DFT results

We ran LAK + Boltzmann transport on bcc Mo(100) roughened by 0.5 monolayer of its own atoms on random lattice sites and then under a thin melt-quenched MoO3 layer (layer of 43 atoms per nm², mean of 2 samples, 159 Å² surface cell) (remark: the same calculation in r2SCAN missed its lab check; a learned potential made the layer; the bare face reconstructs in this cell; a lower electronic state was found but not used) and found that its diffuse scattering fraction 1 - p (0 for specular scattering) is 0.711 and its resistivity increase due to surface scattering times film thickness, per surface, for thick films is 9.56 μΩ cm nm.

We ran HSE06 (partly with r2SCAN force constants) + T-matrix and Boltzmann transport on Sb_In in w-InN (charge +2, no free-carrier scattering, 1e20 defects/cm³, averaged over directions) (remark: the same calculation in r2SCAN missed its lab check on dopants that give free carriers; the defect's scattering is probably a little low) and found that its phonon heat conductivity at a temperature of 200 K is 131 W/mK, its phonon heat conductivity at a temperature of 400 K is 64.6 W/mK and its phonon heat conductivity at a temperature of 600 K is 42.8 W/mK.

When an O atom (neighbours Zn at 1.94 Å (which has 4 O), Zn at 1.95 Å (4 O), Zn at 2.01 Å (4 O), Zn at 2.02 Å (3 O); 2.6 Å from the defect) at an O vacancy (charge 0; the missing O was bonded to 1 In and 3 Zn; nearest metals Zn at 1.5 Å, Zn at 1.7 Å, In at 1.9 Å, Zn at 2.5 Å and Zn at 3.6 Å) in a-In–Ga–Zn–O with cation ratio In:Ga:Zn = 1:1:4 is calculated with r2SCAN ΔSCF (remark: not checked against measurements; a learned potential made the glass), the oxygen 1s core-level binding energy minus its mean value in the film without defects is -0.11 eV.

We ran HSE06-D3(BJ) on r2SCAN+rVV10 geometries on a 3-layer stack of MoSi2N4 in AbBcBbA CaAbAaC AbBcBbA stacking (sites lettered from the bottom, anions in capitals) (remark: not checked against measurements) and found that its ΔV (top vacuum − bottom vacuum) is 0.0 mV and its vertical 2D polarization (up is positive) is 0.000 pC/m.

When the reaction H2(g) + Cl* → H* + HCl(g) (exchange with a surface group; the two bonds swap partners) at a surface Si atom on Cl-passivated Si(110) (1.25 nm² cell) is calculated with ωB97M-V//r2SCAN+rVV10 with a CCSD(T) cluster correction (remark: not checked against measurements; includes the strain of a crowded layer), the precursor-state adsorption energy before reaction (negative = bound) is -0.05 eV, the ΔE_rxn from the separated reactants to the separated products is 0.28 eV, the energy of the adsorbed products relative to the separated reactants, before desorption is 0.06 eV and the E_des (product) is 0.22 eV.

When the reaction MoOF4 → MoOF3* + F* at a full inhibitor layer of acetylacetone (enol) (bound by Hacac → C5H7O2* + ½ H2; 3.4 per nm²) on bare TiN(100) surface (1.78 nm² cell, gas at 10 Pa) is calculated with transition-state theory on optB88-vdW//r2SCAN+rVV10 (remark: not checked against measurements; each molecule is taken to wait as the bound ion; its electronic state is in doubt; the adsorbed precursor is ionized, so this holds only at about one per cell; with estimated vibrations), the activation energy for reaction out of the adsorbed state from the Arrhenius equation at 400 °C is 1.67 eV, the log10 of the forward rate constant from the adsorbed state (s⁻¹) at 400 °C is -1.7 and the log10 of the forward rate per site in s⁻¹ at 400 °C, ignoring the reverse reaction is -2.3.

We ran rev-vdW-DF2 on the reaction of surface-bound C₆H₆ with one oxygen adatom to yield an adsorbed CCHCHCHCHCH ring and adsorbed OH on the (211) face of rhodium (remark: this method missed its lab check) and found that its transition-state energy relative to the separately adsorbed reactants is 1.32 eV.

When Hf(NO3)4 adsorbed on a full inhibitor layer of acetylacetone (enol) (bound by Hacac + NH2* → C5H7O2* + NH3; 3.4 per nm²), less one molecule per cell, on amorphous Si₃N₄, surface groups: 4.3 NH₂/nm² + 4.3 NH/nm² (1.16 nm² cell, gas at 10 Pa) is calculated with transition-state theory on HSE06-D3(BJ)//r2SCAN+rVV10 (remark: not checked against measurements; one patch of a glass that a learned potential made; the slab has a lower form; with estimated vibrations), the log10 of the equilibrium fractional coverage by the intact molecule at 250 °C, ignoring reactions is -3.2.

We ran r2SCAN meta-GGA on Zn and Si co-doped wurtzite AlN (16.7% and 16.7% of cation sites, respectively) ((0001) film at -2% biaxial strain, one quasi-random Al32Zn8Si8N48 cell) (remark: not checked against measurements) and found that its open-circuit LA velocity along c, vL^D is 10.69 km/s.

When the gas-phase dissociative ionization e⁻ + Ni(CO)2(CNMe) → Ni(CO)(CNMe)⁺ + CO + 2 e⁻ (CNMe: methyl isocyanide) is calculated with ωB97M-V//ωB97X-D3(BJ) (remark: not checked against measurements; far from the other functionals; the double hybrid and the other functionals disagree), the 0 K thermochemical threshold energy is 7.35 eV.

We ran rev-vdW-DF2 on the reaction Al(iPr-amd)I* → AlI* + iPr-amd* on Al-terminated θ-CuAl2(001) (iPr-amd: N,N'-diisopropylacetamidinate) and found that its d(Al–N) at the transition state for the bond being cleaved is 2.61 angstrom, its absolute value of the transition-state imaginary frequency, frozen slab is 62 cm-1, its total net Bader charge of the adsorbed species in the TS geometry is -1.20 e and its ZPE correction to Ea,fwd is 0.03 eV.

When the reaction SiH2* → SiH* + H* (decomposition of an adsorbed fragment; the group's H moves to a surface Si atom that is bonded to its site) bridging neighbouring atoms of two dimers in one row (Si and Si) on otherwise clean Si(001)-2×1 with one Ge atom at the nearest like top-layer site not bonded to the site (2.36 nm² cell) is calculated with r2SCAN+rVV10 (remark: the reference surface relaxed to a lower form), the R(H-Si) in the transition-state geometry, new bond is 1.73 angstrom, the TS bond length of the Si–H bond that is cleaved is 1.80 angstrom and the lower bound on the imaginary mode frequency at the first-order saddle point is 539 cm-1.